gas-phase oxygen transfer Ir(hfac)(CO)2 + N2O → IrO(hfac)(CO)2 + N2, hfac: hexafluoroacetylacetonate / transition-state theory with Eckart tunneling on ωB97M-V//ωB97X-D3(BJ) (remark: this method missed its lab check on rates; a far lower saddle may exist) / base-10 logarithm of the limiting high-pressure rate constant k∞ in cm³ molecule⁻¹ s⁻¹ at 100 °C -38.7 / base-10 logarithm of the limiting high-pressure rate constant k∞ in cm³ molecule⁻¹ s⁻¹ at 200 °C -33.3 / base-10 logarithm of the limiting high-pressure rate constant k∞ in cm³ molecule⁻¹ s⁻¹ at 300 °C -29.8 / base-10 logarithm of the limiting high-pressure rate constant k∞ in cm³ molecule⁻¹ s⁻¹ at 400 °C -27.3
reactant complex of the gas-phase reaction Hf(CH3O)(MeCp)2(CH3) + Si(O)(OSiH3)2 → Hf(OSi(OSiH3)2(cyclo[C(CH3)CHCHCHCH]))(CH3O)(MeCp)(CH3), singlet; second reactant: a molecular model of a silanone, which is an Si=O; surface modeled: silica / PW6B95-D3(BJ)//ωB97X-D3(BJ) (remark: not checked against measurements) / relative enthalpy at 298 K (vs. separated reactants) -38.4 kJ mol⁻¹
Pca21-phase HfO2 doped with 3.12% La and 3.12% Y (cation-site basis) and containing 1.56% compensating O vacancies (O-site basis), mechanically free, single Hf30LaYO63 SQS, monodomain, long axis as 1, polarization as 3, sign of P taken from the fluorite reference / HSE (remark: not checked against measurements) / stiffness tensor element c44 93 GPa / stiffness tensor element c55 82 GPa / stiffness tensor element c66 120 GPa
ScAl (Pm-3m), vacancy-mediated La diffusion, substitutional on the Sc site, paired with V_Sc / optB86b-vdW on r2SCAN geometries (remark: not checked against measurements; the whole cell distorts, so it may depend on the cell's size; an upper bound; activation energies built on it missed their lab check) / migration energy for three-dimensional diffusion 1.77 eV / energy of the highest solute–vacancy exchange transition state above the lowest-energy solute–vacancy pair 1.29 eV
antipolar orthorhombic (Pbca) Hf0.5Zr0.5O2 doped with 12.5 cat.% Ce, lattice-matched to the polar phase's (111) plane under -2% biaxial strain, own minimum-energy orientation, cation disorder from a single Hf14Zr14Ce4O64 SQS / r2SCAN+rVV10 / cell volume per cation 33.61 Å^3 / σ∥ (mean in-plane stress, tensile positive) -6.9 GPa
subsurface interstitial S under the stepped Mo(321) surface, 1.8 S atoms/nm², most stable site 2.15 to 4.3 Å deep / rev-vdW-DF2 (remark: metastable, as a structure with a displaced host atom lies over 1 eV lower) / frequency ν of the softest of the three localized S modes with the host held fixed 334 cm⁻¹ / S local vibrational mode (LVM) frequency, middle of three, host frozen 353 cm⁻¹ / wavenumber ν̃ of the highest of three localised sulfur vibrations in a static lattice 558 cm⁻¹
bare (110) surface of rutile GeO2, reaction Ge* + 2 AlCl3(g) → [2 Al in Ge's place, with 2 Cl adsorbed]* + GeCl4(g) at a top Ge atom (originally bonded to 5 O), 1.43 nm² surface cell / r2SCAN+rVV10 (remark: not checked against measurements; sensitive to the slab's thickness; the new atom lies far from the old one's site) / reaction energy of the conversion -4.91 eV
Si4O5N2 glass, reaction Si-O + HCl → Si-Cl + H-O of one molecule with one Si-O bond, at one 1.64 Å bond picked for a low transition state and for a low product, with the attacked Si bonded to 3 O and 1 N, and the leaving O to 2 Si at an angle of 94° to the bond, at the transition state / r2SCAN+rVV10 (remark: a learned potential made the glass) / atoms-in-molecules (AIM) charge on the Si undergoing attack 3.18 e / atoms-in-molecules (AIM) net charge of the leaving oxygen -1.56 e / AIM charge on the chlorine atom from the reactant molecule -0.72 e / Bader charge of the transferred hydrogen 0.65 e
OH/4H-SiC(0001) (1 OH on every top-layer Si), C atom (bonded to 3 H and Al; one of 3 alike) of intact adsorbed AlMe3, at a coverage of 1.02/nm² / r2SCAN+rVV10 (remark: an idealized termination) / length of the shortest carbon–hydrogen bond 1.09 Å / maximum bond distance r_max(C–H) 1.10 Å / bond length d(C-Al) 1.97 Å / vertical position with respect to the top non-H surface atom prior to adsorption 2.7 Å
the reaction H2* → 2 H* on Al-terminated RuAl(100) precovered with 3.7 N(CH3)2 per nm², 1.07 nm² cell / r2SCAN+rVV10//rev-vdW-DF2 (remark: not checked against measurements; the layer rearranges into a lower form than its reference; the layer has a lower arrangement that the search missed) / reaction energy relative to isolated adsorbed species, without coadsorbate interactions -0.66 eV
aqueous cleavage of the Si-O bond of SiF3-OAl(OH)3⁻ (a cluster model of a silicate of Al) by F⁻, with 3 extra explicit water molecules and 1 M etchant, via an associative route / ωB97M-V/C-PCM//B3LYP-D4 (remark: this method missed its lab check; continuum solvation is poor at so high a charge; includes the metal's uptake of water; the metal may hold too few waters; forms with a further bridge, which can be much lower, were left out) / ΔG of the reactant complex vs. separated reactants (25 °C) 33.2 kJ mol⁻¹ / free energy of intermediate 1 (adduct) at 25 °C with respect to the separated reactants -5.5 kJ mol⁻¹ / ΔG of TS2 vs. separated reactants (Si–O formation, 25 °C) 27.4 kJ mol⁻¹ / ΔG of the second intermediate vs. separated reactants (adduct, 25 °C) 19.8 kJ mol⁻¹ / TS3 Gibbs energy vs. free reactants (2 H transfers, 25 °C) 44.9 kJ mol⁻¹ / relative free energy ΔG of the adduct INT3 at 25 °C with the separated reactants as reference 6.4 kJ mol⁻¹
H-Si(100) surface (2×1, 1 H on each dimer atom), etch step (*Si)2(*SiH)Si• + CH3Cl(g) → (*Si)2(*SiH)SiCl + CH3(g) (the dangling bond taking Cl from CH3Cl), 1.18 nm² surface cell / r2SCAN+rVV10 / ZPE correction to Ea (adsorbed state → TS) -0.06 eV / zero-point vibrational energy (ZPVE) contribution to the transition state energy relative to isolated reactants -0.05 eV / zero-point vibrational energy (ZPVE) correction to the pre-reaction adsorption energy 0.01 eV / ΔZPE of reaction (isolated reactants to isolated products) -0.17 eV